DFT results

a free-standing (001) film of 2 cation layers cut from polar orthorhombic (Pca21) ZrO2 (polar axis c, with 2 H2O taken up on each face per 27 Å² cell, faces named by its polarization as cut) was studied in r²SCAN+rVV10 (remark: not checked against measurements; the film left that phase as it relaxed, and what it became depends on the search), where its mean Bader charge of the cations in cation layer 1 from the face the polarization points toward equals 2.71 e and its mean Bader charge of the cations in cation layer 2 from the face the polarization points toward equals 2.71 e.